{"formula": "underdense amorphous InGaZnO4 of density 5.53 g/cm³", "case": "O atom (bonded to 3 In; to 4 In without the defect; 2.58 Å from the defect) at an O vacancy holding one H (charge -1; as H on metal; the missing O was bonded to 3 In and 1 Ga; nearest metals Zn at 1.4 Å, In at 1.8 Å, In at 2.3 Å, Ga at 3.0 Å and Ga at 3.5 Å)", "xc": "HSE06 on r2SCAN geometries", "remark": "such values missed their lab check; a learned potential made the glass; metals trap two of the electrons, and in HSE06 such forms are almost never as stable as charge +1; includes a lasting rearrangement of the glass", "nuclear quadrupole coupling constant C_Q of ¹⁷O [MHz]": 5.35}